First-principles data

DFT-PBEsol predicts that a neutral Al vacancy (site 4 of 5) in La2AgAl7 (space group P4mm) (40-atom cell, from the pure elements) has a ΔE$_{f}$ of 1.07 eV.
DFT-PBEsol predicts that a neutral Pd-on-Sn antisite in Pd$_{8}$AuSn$_{2}$ (space group Immm, No. 71) (vs. pure elements, 33 atoms/cell) has a ΔE$_{f}$ of 2.68 eV.
DFT-HSE06 predicts that a neutral W vacancy in WMn$_{2}$ (space group Fd$\bar{3}$m, No. 227) (24-atom supercell, W-rich conditions) (remark: doubtful: it includes the strain energy of another functional's geometry) has a ΔE$_{f}$ of 3.28 eV.
DFT-HSE06 gives a neutral Hf-on-Rh antisite (14-fold site) in HfRh$_{3}$Ge$_{2}$ (space group P6$_{3}$/mmc, No. 194) (vs. pure elements, 36 atoms/cell) (remark: doubtful: it includes the strain energy of another functional's geometry) a ΔE$_{f}$ of 1.14 eV.
MACE-MPA-0 (machine-learned potential) gives a neutral Ti-on-Ni antisite in BaTiNiP$_{2}$ (space group I$\bar{4}$m2, No. 119) (vs. pure elements, 25 atoms/cell) a ΔE$_{f}$ of 0.47 eV.
r2SCAN+D3(BJ)-ATM gives a neutral Ru vacancy in Nb2RuPd5 (space group Pbam) (32-atom cell, from the pure elements) a ΔE$_{f}$ of 2.53 eV.
DFT-HSE06 predicts that a neutral As-on-In antisite in ordered In$_{0.25}$Ga$_{0.5}$Al$_{0.25}$As (space group Pmm2, No. 25) (vs. pure elements, 32 atoms/cell) (remark: doubtful: it includes the strain energy of another functional's geometry) has a ΔE$_{f}$ of 2.10 eV.
DFT (LDA) gives a neutral H interstitial in Ti2Si (space group P31m) (27-atom cell, Si-rich) (remark: doubtful: it includes the strain energy of another functional's geometry) a ΔE$_{f}$ of -0.89 eV.